First-principles data

At the DFT (r2SCAN) level, Mn3Os3Ga2 (P-4m2) (remark: with spin-orbit coupling) shows an E_hull (compound itself excluded from the hull) of 53 meV atom⁻¹.
According to rev-vdW-DF2, La12Cu5AlSi3Se9S19 (P1) has an E_hull (compound itself excluded from the hull) of 21 meV atom⁻¹.
According to r2SCAN+U+rVV10, TiTaF7 (I4/mmm) has an E_hull (compound itself excluded from the hull) of 8 meV atom⁻¹.